{"formula": "GaNb₅Si₂", "sg": "I4/mcm", "xc": "r²SCAN", "magnetic moment [Bohr magnetons per atom]": 0.00}
{"formula": "C₃N₆Y₂", "sg": "C2/m", "xc": "r²SCAN", "magnetic moment [Bohr magnetons per atom]": 0.00}